{"compound": "bare (111)-oriented iridium surface", "system": "surface Ir atom (bonded to H and 9 Ir, and to C of the adsorbate; level with the adsorbate-free surface's top heavy atom) beside intact adsorbed CoCp2, surface coverage 0.98 nm⁻²", "method": "r²SCAN+rVV10", "remark": "partly dissociated, with a bond stretched by over 18%", "internuclear distance of the iridium-hydrogen bond [angstrom]": 1.84, "shortest Ir-Ir bond distance [angstrom]": 2.65, "longest Ir-Ir bond distance [angstrom]": 2.80, "substrate–adsorbate bond distance d(Ir–C) [angstrom]": 2.14}